Calculated properties

- 2H-SnS$_{2}$, nanosheet, 2-layer: PBE+D3(BJ) calculated band-gap energy 1.5 eV; vs experimental value: SnS2 (P-3m1): band gap = 2.27 eV (monolayer)
- InTe, (110)-oriented film, roughly 13 Å in thickness, outermost In sites occupied by Hg: LDA calculated band-gap energy 0.0 eV
- Al5In3N8 (Cm): SCAN calculated band-gap energy 2.1 eV
- ZnHfO$_{3}$ (R32): GGA-PBEsol calculated band-gap energy 3.3 eV
- ordered In$_{0.5}$Ga$_{0.5}$Se (R3m), nanosheet, thickness 1 layer: LDA calculated band-gap energy 1.5 eV
- HfZrS4 (P2/m), sheet, 2 layers: PBE+D3(BJ) calculated band-gap energy 1.0 eV
- NiPtW (100) (Imm2), 5.4 Å slab: LDA calculated band-gap energy 0.0 eV
- InAg$_{3}$ (100) (C2/m), 15.1 Å slab: optB88-vdW calculated band-gap energy 0.0 eV